Simulation summary

According to DFT-r2SCAN, Hg₂CdMgS₄ in R3m has a θ_D from elastic constants of 198.8 K.

According to DFT (LDA), trigonal GST (+4.5% shear strain between [1-100] and [0001]) (remark: doubtful: the k-mesh, or the interpolation on it, may be too coarse) has a DOS within ~0.2 eV of E_F of 0.118 states/eV per atom.

According to r²SCAN+D4, InGa6P4Sb3 in Cm (+1.5% uniaxial strain along [010]) has a photon energy at which the absorption coefficient reaches 10 μm⁻¹ of 1.954 eV, a reflectance at 589 nm of 38.59 %, a refractive index at 589 nm of 4.168, an extinction coefficient κ (λ = 589 nm) of 0.663, a refractive index at 193 nm of 1.111 and an extinction coefficient κ (λ = 193 nm) of 2.592.

At the PET-MAD-S 1.6 (machine-learned potential) level, Hg₂Cd₂SeTe₃ in R-3m shows a min. optical phonon freq. at Γ (imag. as negative) of -50.09 cm-1.

According to DFT-r2SCAN, AlNiTlF₆ in P312 (+3.6% biaxial strain in the (0001) plane, other dimensions held) (remark: doubtful) has a CBM effective mass of 5.79 mₑ.

According to DFT-HSE06, AlNi₁₂P₃ in P4/mmm (at 3 GPa) has an atomic volume of 10.3 Å³ per atom.

According to LDA (VWN), Mo₃W₄ in I4/mmm (remark: doubtful) has a DOS within ~0.2 eV of E_F of 0.504 states/eV per atom.

According to DFT-r2SCAN, Mg3Cu2Hg2P4 in P-3m1 has a formation energy from the elements of -0.23 eV atom⁻¹.

According to PET-OMat-S (machine-learned potential), PdUAs₂ in P4/nmm has an atomic volume of 19.0 Å³ per atom.

According to WC, B₂PAs in R3m (+2.4% biaxial strain in the (10-10) plane, other dimensions held) has a CBM effective mass of 0.30 mₑ.

At the DFT (LDA) level, TiCaH₅ in Imma (remark: doubtful: it includes the strain energy of another functional's geometry) shows a formation energy from the elements of -0.27 eV atom⁻¹.

According to DFT-r2SCAN, WPbS₂Se₂ in P-3m1 (remark: doubtful: it includes the strain energy of another functional's geometry) has a formation energy from the elements of -0.12 eV atom⁻¹.